## orthorhombic YSbSe3 (Pnma)
DD-r2SCANH with spin-orbit coupling results
E_g^dir − E_g (DD-r2SCANH): 0.03 eV